Computed values

hybrid DFT (HSE06) run on rutile SnO2 (space group P42/mnm), Al on Sn's site finished: distance from the Al atom to its nearest neighbour, O (charge +3) = 1.74 Å, displacement of the Al atom from the lattice site (charge +3) = 1.27 Å